DFT results

| Crystal | Symmetry | System | measured | Method | Remark | Result |
|---|---|---|---|---|---|---|
| Al2 As3 In2 N1 | Cmmm | - | - | PBEsol+D3 | - | density of states N(E) averaged over approximately EF ± 0.2 eV 0.381 states/eV per atom |
| Cr1 W3 Zr2 | R-3m | - | - | PBEsol | - | density of states N(E) averaged over approximately EF ± 0.2 eV 0.513 states/eV per atom |
| Cu4 La1 Mg2 Sm1 | P-6m2 | +1% axial strain in the [0001] direction | - | PBEsol | doubtful | density of states N(E) averaged over approximately EF ± 0.2 eV 1.703 states/eV per atom |
| Al1 Hg1 Zr2 | Cmmm | - | - | r2SCAN | - | density of states N(E) averaged over approximately EF ± 0.2 eV 0.646 states/eV per atom; mean magnitude of the group velocity on the Fermi surface 4.280 10⁵ m/s; ΔE (vs. P4/mmm phase) 31.42 meV/atom |
| Ba1 Bi1 N3 | Pm-3m | - | - | HSE12 | - | density of states N(E) averaged over approximately EF ± 0.2 eV 0.783 states/eV per atom |
| Co1 Pd3 | P6_3/mmc | (0001)-plane biaxial strain: +0.75% | Co0.25Pd0.75 (alloy, Fm-3m): magnetic anisotropy constant = 0.07 MJ/m³ (perpendicular film anisotropy Ku = MsHk/2, 50 nm sputtered film on MgO seed, nominal composition, approximate); unstrained Co1 Pd3 (phase not stated): ordered moment = 1.92 μB (for Co, neutron diffraction) | PBEsol | - | density of states N(E) averaged over approximately EF ± 0.2 eV 1.409 states/eV per atom; spin polarization near the Fermi level -75.24 %; maximum site-projected spin moment 2.080 μB; spin-orbit-induced magnetic anisotropy energy (positive for an easy axis) 0.126 meV/atom; K_MCA (> 0 for an easy axis) 1.454 MJ/m³; orbital moment m_orb of the most strongly magnetic element 0.125 μB |
| Nb2 Sn1 Ti1 | P4_2/mmc | - | - | AM05 | - | density of states N(E) averaged over approximately EF ± 0.2 eV 1.589 states/eV per atom |
| Mo1 W2 | Cmcm | (001)-plane biaxial strain: +2.4% | - | r2SCAN+SOC | - | density of states N(E) averaged over approximately EF ± 0.2 eV 0.428 states/eV per atom |
| Ru1 Si1 Zr1 | P-62m | +4.5% axial strain in the [11-20] direction | - | r2SCAN | - | density of states N(E) averaged over approximately EF ± 0.2 eV 0.468 states/eV per atom; strain energy 24.52 meV/atom; longitudinal stress in uniaxial tension (+) or compression (−) 10.79 GPa |
| Hf2 Rh3 Y2 | R-3m | - | - | PBEsol | - | density of states N(E) averaged over approximately EF ± 0.2 eV 0.640 states/eV per atom |
| Ir1 Mg1 Sc2 | P4/mmm | - | - | r2SCAN+SOC | - | density of states N(E) averaged over approximately EF ± 0.2 eV 0.542 states/eV per atom |
| Fe1 Ir2 Pd1 Ti2 Tl2 | P-4m2 | at the lattice parameters of Ti2FeIr2PdAl2 | - | LDA | - | density of states N(E) averaged over approximately EF ± 0.2 eV 0.620 states/eV per atom; spin polarization near the Fermi level 6.67 %; maximum site-projected spin moment 0.455 μB |